formula  system  method  remark  C_Q(¹⁷O) [MHz]
low-density amorphous InGaZnO4 (4.75 g/cm³)  O atom (bonded to 2 In and 1 Zn at 1.91 to 2.10 Å), defect-free, quenched sample 8  r2SCAN with semicore states  such values missed their lab check; a learned potential made the glass  3.73